Simulation summary

Q: What does PBEsol give for SnPbGe2 (tin lead germanide) (Pmm2) (+3% shear strain between [010] and [100])?
A: The average nearest-neighbor distance is 2.616 Å, the distance from lead to the closest atom in its first coordination shell is 2.721 Å and the distance from lead to the furthest atom in its first coordination sphere is 2.867 Å.

Task: estimate the PBE result for a freestanding sheet of InSbTe3 (on the lattice of BiSbTe3).
Answer: average nearest-neighbor distance 2.995 Å, geometric thickness (center to center of the outermost atoms) 7.114 Å and average distance from the In site to its 6 nearest neighbors 3.050 Å

Task: estimate the PBEsol result for Na2HCl (R-3m) (-2.4% biaxial strain in the (0001) plane, other dimensions held).
Answer: average nearest-neighbor distance 2.542 Å, distance from hydrogen to the closest atom in its first coordination shell 2.487 Å and distance from hydrogen to the furthest atom in its first coordination sphere 2.487 Å

Task: estimate the PBE result for YLuAl2O6 (I-42m) (on the lattice of LaLuAl2O6).
Answer: average nearest-neighbor distance 1.999 Å and average distance from the Y site to its 12 nearest neighbors 2.674 Å

Q: What does PBE give for ordered Sn0.25Si0.25Ge0.5 (P-4m2) (+3.6% uniaxial strain along [001], other dimensions held)?
A: The average nearest-neighbor distance is 2.564 Å, the distance from tin to the closest atom in its first coordination shell is 2.670 Å and the distance from tin to the furthest atom in its first coordination sphere is 2.684 Å.

Task: estimate the PBEsol result for Sc4VN5 (scandium vanadium nitride) (R-3m) (+6.75% shear strain between [11-20] and [0001]).
Answer: average nearest-neighbor distance 2.119 Å, distance from scandium to the closest atom in its first coordination shell 2.149 Å and distance from scandium to the furthest atom in its first coordination sphere 2.281 Å

Task: estimate the PBE result for NbMn intermetallic (R-3m) (+3% shear strain between [1-100] and [0001]).
Answer: average nearest-neighbor distance 2.569 Å, distance from manganese to the closest atom in its first coordination shell 2.569 Å and distance from manganese to the furthest atom in its first coordination sphere 2.627 Å

Q: What does PBEsol give for NiMnSb (nickel manganese antimonide) (I-4m2) (on the lattice of CuMnSb)?
A: The average nearest-neighbor distance is 2.588 Å and the average distance from the Ni site to its 8 nearest neighbors is 2.588 Å.

Task: estimate the PBE result for a sheet of SnPtSe4 (+3% biaxial strain in its plane).
Answer: average nearest-neighbor distance 2.593 Å, geometric thickness (center to center of the outermost atoms) 2.921 Å, distance from selenium to the closest atom in its first coordination shell 2.551 Å and distance from selenium to the furthest atom in its first coordination sphere 2.773 Å

Task: estimate the PBEsol result for shandite-type Ni3Pb2Se2 (+1.5% biaxial strain in the (10-10) plane, other dimensions held).
Answer: average nearest-neighbor distance 2.447 Å, distance from nickel to the closest atom in its first coordination shell 2.287 Å and distance from nickel to the furthest atom in its first coordination sphere 2.289 Å

Task: estimate the PBEsol result for ordered SnS0.2Se0.8 (R-3m) (on the lattice of Ge5SSe4).
Answer: average nearest-neighbor distance 2.749 Å and average distance from the Sn site to its 6 nearest neighbors 2.759 Å

Task: estimate the PBE result for MnPt3 intermetallic (P4/mmm) (on the lattice of MnZn3).
Answer: average nearest-neighbor distance 2.676 Å and average distance from the Pt site to its 12 nearest neighbors 2.704 Å